DFT results

[HSE] MgO, lithium–sodium complex (Li_Mg–Na_Mg), charge 0, spin 1, about C2v symmetry, nucleus: Mg with 6 O at 2.03 to 2.13 Å, 2.03 Å from the atom with the most spin, mean of 2 alike (remark: HSE06, which gave the structure, may spread the hole too far): ²⁵Mg nuclear quadrupole coupling constant = -2.16 MHz, electric field gradient asymmetry parameter = 0.69, net spin within the atom's Voronoi cell = -0.004 electrons, site-projected net spin of s character (PAW sphere) = -0.002 electrons, PAW-sphere p spin population of the atom = -0.001 electrons
[r2SCAN on HSE06 geometries] monoclinic ZrO2, chlorine–magnesium complex (Cl_O–Mg_Zr), charge -2, spin 1/2, on the O site with 3 Zr at a mean 2.09 Å, about C1 symmetry, nucleus: Mg with 5 O at 1.97 to 2.25 Å and 1 Cl at 2.35 Å, part of the defect, 4.63 Å from the atom with the most spin: ²⁵Mg nuclear quadrupole coupling constant = -5.70 MHz, net spin within the atom's Voronoi cell = 0.000 electrons
[r2SCAN on HSE06 geometries] AlN, magnesium–hydrogen complex (Mg_Al–H_i), charge -1, spin 1/2, about Cs symmetry, nucleus: Mg with 4 N at 2.02 to 2.05 Å, part of the defect, 2.32 Å from the atom with the most spin (remark: this charge is never the stable one): ²⁵Mg nuclear quadrupole coupling constant = 2.41 MHz, net spin within the atom's Voronoi cell = -0.002 electrons
[DD-PBE0 on HSE06 geometries] 4H-SiC, magnesium–oxygen complex (Mg_Si–O_C), 4H polytype, charge +1, spin 1/2, on the hexagonal site of C and the quasi-cubic site of Si, about C1 symmetry, nucleus: Mg with 3 C at 2.05 to 2.16 Å and 1 O at 2.09 Å, part of the defect, 2.16 Å from the atom with the most spin: ²⁵Mg nuclear quadrupole coupling constant = -16.5 MHz, net spin within the atom's Voronoi cell = 0.051 electrons